Simulation summary

Q: What does RPBE on r2SCAN geometries give for molybdenum diffusing by the vacancy mechanism in tantalum monocarbide (Fm$\bar{3}$m) (substitutional on the Ta site, paired with V_Ta) (remark: the same calculation in r2SCAN missed its lab check; a lower path may be missing)?
A: The activation energy of diffusion at a fixed vacancy concentration is 4.73 eV.

Task: estimate the optB86b-vdW on r2SCAN geometries result for gold diffusing by the vacancy mechanism in copper dialuminide (I4/mcm) (substitutional on the Al site, paired with V_Al) (remark: the same calculation in r2SCAN missed its lab check; an upper bound).
Answer: activation energy of diffusion at a fixed vacancy concentration 0.23 eV